HSE06 run on C17H40N8O10 (C2) finished: theoretical band gap = 6.29 eV